formula; symmetry; system; theory; As–Hf nearest-neighbour bond length for charge -1 [angstrom]; arsenic displacement from the lattice site in the -1 charge state [angstrom]
o-hafnium(IV) oxide; #29; As_O, substitutional site 4a, first coordination shell 3 × Hf and 1 × O, average site-to-neighbour distance 2.21 Å; DD-RSH-CAM; 2.47; 0.52